Within r2SCAN+rVV10, the etch step (*Ge)SiF3 + HF(g) → *GeH + SiF4(g) (HF breaking the last Si-Ge back bond; once the site has reacted with 2 F2; Ge in place of two of the site's Si neighbours) on Si(100)-(2×1) passivated with one F per dimer atom (two per dimer) (1.18 nm² cell) (remark: other bonds change too) is found to have a zero-point correction to the reaction energy (from the separated reactants to the separated products) of 0.01 eV.
Within r2SCAN+rVV10, the reaction Hf-O + CH3OH → Hf-OCH3 + H-O of one molecule with one Hf-O bond in HfO₂ in the amorphous state (at one 2.12 Å bond picked as typical, with the attacked Hf bonded to 6 O, and the leaving O to 4 Hf at angles of 89°, 102° and 137° to the bond) (remark: a learned potential made the glass; other bonds change too; the molecule falls apart with no barrier) is found to have a zero-point correction to the reaction energy (from the free gas and the empty glass) of 0.20 eV.
Within r2SCAN+rVV10, the reaction Br* + H* → HBr(g) (recombinative desorption) at two bonded surface atoms (Si-Br and C-H) on otherwise H-covered 4H-SiC(112̄0) (1.07 nm² cell) is found to have a zero-point correction to the reaction energy (to the separated products) of -0.18 eV.
The etch step H(g) → H (on its neighbour Si), with the surface's Ge-Si parted (the first reaction of H• near the Ge-Si back bond of (*Si)2GeF2; once the site has reacted with 1 F2) on Si₀.₅Ge₀.₅(100) (2×1) reconstruction with one F on each atom of the dimers (at a site where one Si atom starts bonded to Si at 2.35, Ge at 2.39, Ge at 2.39, Ge at 2.40 Å, 1.22 nm² cell) was studied in r2SCAN+rVV10 (remark: one random arrangement of the alloy), where its zero-point correction to the reaction energy (from the separated reactants to the product) equals 0.18 eV.
The etch step *MoO2F + *F → MoO2F2(g) (the Mo is an adatom, and takes F from the terrace) on Mo(110) bearing 3.6 terrace F per nm² (1.12 nm² cell) was studied in r2SCAN+rVV10 (remark: the initial surface has a lower form), where its zero-point correction to the reaction energy (to the separated products) equals 0.03 eV.
The etch step *GaF + HF(g) → *GaF-F + H (on 1 N) (HF splitting its H-F bond; once the site has reacted with 1 HF) on clean GaN(101̄0) (0.99 nm² cell) was studied in r2SCAN+rVV10 (remark: other bonds change too), where its zero-point correction to the reaction energy (from the separated reactants to the product) equals 0.11 eV.
Within r2SCAN+rVV10, the reaction O-Hf(NEtMe)3* + OH → O-Hf(NEtMe)2(NMeCHMe)* + H2O (hydrogen abstraction by a radical; following O-H* + Hf(NEtMe)4 → O-Hf(NEtMe)3* + HNEtMe; the grafted Hf is bonded to one O and one OH of the surface) on α-cristobalite SiO₂(101) surface with a single-silanol density of 4.9 nm⁻² (1.63 nm² cell) is found to have a zero-point correction to the reaction energy (from the separated reactants to the separated products) of -0.01 eV.
The etch step (*Ge)GeCl3 → *GeCl + GeCl2(g) (GeCl2 leaving; once the site has reacted with 2 HCl) on Ge(111), with one Cl on each top Ge atom (1.25 nm² cell) was studied in r2SCAN+rVV10 (remark: includes the strain of a crowded layer), where its zero-point correction to the reaction energy (to the separated products) equals -0.05 eV.